With WC+SOC, we obtain for a sheet of SnSSe an electron affinity (EA) of 5.4 eV.